DFT results

dissakisite CaLaMgAl2Si3O12(OH) by r2SCAN → average on-site force constant of O 319 N/m
Ba2YCu3O7 (space group Pmmm) by r2SCAN → average on-site force constant of Ba 108 N/m, average on-site force constant of Y 164 N/m, average on-site force constant of Cu 231 N/m, average on-site force constant of O 132 N/m
Nb4GaC3 (space group P6_3/mmc) by r2SCAN → average on-site force constant of Nb 276 N/m, average on-site force constant of Ga 95 N/m, average on-site force constant of C 251 N/m
HoOCl (space group P4/nmm) by r2SCAN → average on-site force constant of Ho 216 N/m, average on-site force constant of O 211 N/m, average on-site force constant of Cl 67 N/m
SrGaS3 (space group P-1) by r2SCAN → average on-site force constant of Sr 62 N/m, average on-site force constant of Ga 187 N/m, average on-site force constant of S 126 N/m
TiRhSn (space group Cm) by r2SCAN → average on-site force constant of Ti 144 N/m, average on-site force constant of Rh 172 N/m, average on-site force constant of Sn 177 N/m
Ba5Ir2O10 (space group C2221) by r2SCAN → average on-site force constant of Ba 89 N/m, average on-site force constant of Ir 635 N/m, average on-site force constant of O 150 N/m
BaMo3Te3 (space group P63/m) by r2SCAN+rVV10 → average on-site force constant of Ba 52 N/m, average on-site force constant of Mo 243 N/m, average on-site force constant of Te 99 N/m
BaGe(BO3)2 (space group R-3) by r2SCAN → average on-site force constant of Ba 99 N/m, average on-site force constant of Ge 430 N/m, average on-site force constant of B 616 N/m, average on-site force constant of O 346 N/m
MnGa2WO8 (space group Cmmm) by r2SCAN+U → average on-site force constant of Mn 419 N/m, average on-site force constant of Ga 263 N/m, average on-site force constant of W 564 N/m, average on-site force constant of O 250 N/m
CsGdZnSe3 (space group Cmcm) by r2SCAN+rVV10 → average on-site force constant of Cs 28 N/m, average on-site force constant of Gd 122 N/m, average on-site force constant of Zn 92 N/m, average on-site force constant of Se 98 N/m
ZrRu3C (space group Pm-3m) by r2SCAN → average on-site force constant of Zr 147 N/m, average on-site force constant of Ru 222 N/m, average on-site force constant of C 259 N/m
Ag6SbAsS6 (space group R3) by r2SCAN → average on-site force constant of Ag 56 N/m, average on-site force constant of Sb 149 N/m, average on-site force constant of As 164 N/m, average on-site force constant of S 119 N/m
PuBr3-type NdBr3 by r2SCAN+rVV10 → average on-site force constant of Nd 124 N/m, average on-site force constant of Br 68 N/m
C7H5N (space group Pc) by r2SCAN+rVV10 → average on-site force constant of C 793 N/m, average on-site force constant of H 224 N/m, average on-site force constant of N 599 N/m
MgFeIrO6 (space group P-31c) by r2SCAN+U → average on-site force constant of Mg 191 N/m, average on-site force constant of Fe 140 N/m, average on-site force constant of Ir 730 N/m, average on-site force constant of O 211 N/m
Bi(HSeO3)(SeO3) (space group Cc) by r2SCAN+rVV10 → average on-site force constant of Bi 183 N/m, average on-site force constant of H 223 N/m, average on-site force constant of Se 530 N/m, average on-site force constant of O 249 N/m
Cu3AsSe3S (space group Cm) by r2SCAN → average on-site force constant of Cu 72 N/m, average on-site force constant of As 155 N/m, average on-site force constant of Se 118 N/m, average on-site force constant of S 127 N/m
LaInTeO6 (space group P-31c) by r2SCAN → average on-site force constant of La 147 N/m, average on-site force constant of In 292 N/m, average on-site force constant of Te 733 N/m, average on-site force constant of O 209 N/m
SiAsTe3 (space group R-3) by r2SCAN+rVV10 → average on-site force constant of Si 202 N/m, average on-site force constant of As 64 N/m, average on-site force constant of Te 90 N/m
TaB2 (space group I41/amd) by r2SCAN → average on-site force constant of Ta 266 N/m, average on-site force constant of B 241 N/m
η-Mn3N2 by r2SCAN → average on-site force constant of Mn 174 N/m, average on-site force constant of N 186 N/m
tetragonal YC2 (space group I4/mmm) by r2SCAN → average on-site force constant of Y 134 N/m, average on-site force constant of C 391 N/m
ordered Hg0.75Cd0.25S (space group I-42m) by r2SCAN+rVV10 → average on-site force constant of Hg 68 N/m, average on-site force constant of Cd 95 N/m, average on-site force constant of S 118 N/m